DFT-HSE06 gives AgCdAsO4 in Fdd2 a calculated VBM–CBM gap of 2.13 eV.
DFT-r2SCAN gives Rb3Cm(PO4)2 in P-3m1, #164 a calculated VBM–CBM gap of 4.20 eV.
DFT-HSE06 gives RbCaBrCl2 in P4mm, #99 a calculated VBM–CBM gap of 5.96 eV.
DFT-HSE06 gives TlH2Br3 in C2/c a calculated VBM–CBM gap of 4.69 eV.
DFT-HSE06 gives TlAlVF6 in Imma, #74 a calculated VBM–CBM gap of 2.65 eV.
DFT-HSE06 gives SrPbCr2O8 in P-3m1, #164 a calculated VBM–CBM gap of 3.47 eV.
DFT-r2SCAN predicts that Fe2PS3 in Pm, #6 has a calculated VBM–CBM gap of 0.00 eV.
DFT-HSE06 gives Na5InO4 in Pmmn, #59 a calculated VBM–CBM gap of 3.31 eV.
DFT-HSE06 gives dolomite-type MgSn(BO3)2 a calculated VBM–CBM gap of 5.84 eV.
DFT-HSE06 predicts that LaUMoO6 in P-31c, #163 has a calculated VBM–CBM gap of 1.65 eV.
r2SCAN+rVV10 gives CsSrAsSe4 in P2_1/m, #11 a calculated VBM–CBM gap of 1.41 eV.
DFT-HSE06 gives Li7MoO6 in P1, #1 a calculated VBM–CBM gap of 1.81 eV.